DFT results

Formula & Case & Functional & Remark & Single-atom adsorption strength relative to the gas-phase atom (higher = more strongly bound) [eV] \\
\hline
a single Ni adatom on bare RuO2(110) & unreacted with the surface & r²SCAN+rVV10 & this method missed its lab check; the slab's magnetism may be an artefact & 3.37 \\